DFT results

At the r2SCAN level, a (10-10)-oriented surface of BaLiP (#194) (remark: on (10−10), C next to Ba and Li, H to Ba, Li and P) shows an energy barrier for CH₄ dissociation from the molecularly adsorbed state (r²SCAN) of 1.11 eV, a r2SCAN E_act for surface dissociation of CH₄ (gas-phase initial state) of 0.967 eV and a transition-state (TS) energy for CH₄ splitting at the r2SCAN level of 0.97 eV.
According to PBE0, CuNaK₃₀F₃₂ (#221) (without spin polarization) has a theoretical density of 2.57 g/cm³.
According to r²SCAN+D4, ZnPSeS₂ (#12) has a net magnetization of 0.00 μ_B/atom.
According to r2SCAN, Sn₄PdNi₃ (#11) has a shear modulus of 48 GPa and a Young's modulus of 128 GPa.
At the r2SCAN level, GaAuBa (#198) shows a V/N of 28.2 Å3/atom.
At the r²SCAN+rVV10 level, PdSO3 (P21/m) shows a V/N of 13.9 Å3/atom.
At the r2SCAN level, a (1 1 0)-oriented surface of Hf₂PbO₅ (#65) (remark: perhaps lowered by a distortion) shows a specific surface energy of 1.18 J/m².
According to r2SCAN, Mn₂WP₁₂ (#15) has a V/N of 14.4 Å3/atom.